| formula | theory | remark | penetration barrier relative to the physisorption minimum [eV] |
|---|---|---|---|
| isolated H2O molecule on an unsupported h-BN monolayer containing a 13-atom pore (three rings around one B) with one H on each of the 9 rim atoms | RPBE-D3(0) on r2SCAN+rVV10 geometries | r2SCAN+rVV10 missed its lab check on the few such cases measured; partly strain, at r2SCAN+rVV10's lattice constant; this method shows no barrier at that structure | -0.001 |